Simulation summary

| compound | system | method | remark | result |
|---|---|---|---|---|
| decomposition of surface-bound C$_{2}$H$_{4}$ to surface-bound CH$_{2}$CH and hydrogen adatom on Ir(211) | - | harmonic transition-state theory on r²SCAN+rVV10//rev-vdW-DF2 | the same calculation in rev-vdW-DF2 missed its lab check on barriers | log10 k$_{fwd}$ (s⁻¹) at 200 °C 11.7; log10 k$_{fwd}$ (s⁻¹) at 300 °C 11.9; log10 k$_{fwd}$ (s⁻¹) at 400 °C 12.0; 300 °C reverse rate constant per site at unit coverages, log10(k/s⁻¹) 6.8; reactive sticking coefficient at 300 °C (log10) 0.0 |
| the reaction CH3C(O)O* → CH2C(O)O* + H* on Ru(0001) | - | harmonic transition-state theory on r²SCAN+rVV10//rev-vdW-DF2 | the same calculation in rev-vdW-DF2 missed its lab check on barriers | log10 k$_{fwd}$ (s⁻¹) at 200 °C 5.6; log10 k$_{fwd}$ (s⁻¹) at 300 °C 6.7; log10 k$_{fwd}$ (s⁻¹) at 400 °C 7.5; 300 °C reverse rate constant per site at unit coverages, log10(k/s⁻¹) 6.2 |
| decomposition of surface-bound SiH$_{2}$Cl$_{2}$ to surface-bound SiH$_{2}$Cl and chlorine adatom on Cu(111) | - | harmonic transition-state theory on RPBE//rev-vdW-DF2 | the reactant is unbound in this method, so this means little | log10 k$_{fwd}$ (s⁻¹) at 200 °C 7.1; log10 k$_{fwd}$ (s⁻¹) at 300 °C 8.1; log10 k$_{fwd}$ (s⁻¹) at 400 °C 8.8 |
| C$_{2}$H$_{4}$ + O → CH$_{2}$CH + OH reaction with all species adsorbed on Mo(110) | - | harmonic transition-state theory on rev-vdW-DF2 | this method missed its lab check on barriers | log10 of the forward rate constant in s⁻¹ at 200 °C, per site at unit coverages -0.9; log10 of the forward rate constant in s⁻¹ at 300 °C, per site at unit coverages 1.6; log10 of the forward rate constant in s⁻¹ at 400 °C, per site at unit coverages 3.3; 300 °C reverse rate constant per site at unit coverages, log10(k/s⁻¹) 6.8 |
| reaction OH* → H* + O* on Si-terminated tetragonal MoSi2(112) precovered with 12.1 O per nm² | lateral cell area: 1.24 nm² | harmonic transition-state theory on rev-vdW-DF2 | this method missed its lab check on clean surfaces' barriers; the surface itself rearranges; the layer rearranges into a higher form than its reference, and a lower one may exist; the layer has a lower arrangement that the search missed; the barrier may be too high, as the path starts above the reactants' lowest state; may include a further rebuilding of the surface | log10 k$_{fwd}$ (s⁻¹) at 200 °C -6.8; log10 k$_{fwd}$ (s⁻¹) at 300 °C -3.4; log10 k$_{fwd}$ (s⁻¹) at 400 °C -1.0; 300 °C reverse rate constant per site at unit coverages, log10(k/s⁻¹) 2.7 |
| loss of one H atom from adsorbed H$_{2}$O to the surface, forming OH* and H*, on Al-terminated Al$_{3}$Ti(110) | - | harmonic transition-state theory on r²SCAN+rVV10//rev-vdW-DF2 | the same calculation in rev-vdW-DF2 missed its lab check on barriers | log10 k$_{fwd}$ (s⁻¹) at 200 °C 7.5; log10 k$_{fwd}$ (s⁻¹) at 300 °C 8.3; log10 k$_{fwd}$ (s⁻¹) at 400 °C 8.9; 300 °C reverse rate constant per site at unit coverages, log10(k/s⁻¹) 0.2; reactive sticking coefficient at 300 °C (log10) -2.0 |
| reaction Rh(cod)(Cp)* + O* → Rh(cyclo[CH2CH2CHCHCH2CHCHCH])(Cp)* + OH* on Rh(111) precovered with 5.1 O per nm² | 1.57 nm² cell, cod: 1,5-cyclooctadiene | harmonic transition-state theory on RPBE//rev-vdW-DF2 | may be too fast, as any rise to the separated fragments isn't counted | log10 of the forward rate constant in s⁻¹ at 200 °C, per site at unit coverages 0.2; log10 of the forward rate constant in s⁻¹ at 300 °C, per site at unit coverages 2.4; log10 of the forward rate constant in s⁻¹ at 400 °C, per site at unit coverages 3.9 |
| reaction Ti(N(CH3)2)2Cl2* + H* → Ti(N(CH3)2)Cl2* + HN(CH3)2* on Al-terminated γ-TiAl(110) | - | harmonic transition-state theory on RPBE//rev-vdW-DF2 | - | log10 of the forward rate constant in s⁻¹ at 200 °C, per site at unit coverages 0.4; log10 of the forward rate constant in s⁻¹ at 300 °C, per site at unit coverages 3.0; log10 of the forward rate constant in s⁻¹ at 400 °C, per site at unit coverages 4.8; 300 °C reverse rate constant per site at unit coverages, log10(k/s⁻¹) 0.7 |
| dissociation of Mo(HN(CH$_{3}$)$_{2}$)(NH$_{2}$)* into Mo(NH$_{2}$)* and HN(CH$_{3}$)$_{2}$* on Mo/N-terminated β-Mo$_{2}$N(001) | - | harmonic transition-state theory on optB88-vdW//rev-vdW-DF2 | the same calculation in rev-vdW-DF2 missed its lab check on barriers | log10 k$_{fwd}$ (s⁻¹) at 200 °C 5.6; log10 k$_{fwd}$ (s⁻¹) at 300 °C 6.8; log10 k$_{fwd}$ (s⁻¹) at 400 °C 7.7; 300 °C reverse rate constant per site at unit coverages, log10(k/s⁻¹) 8.4 |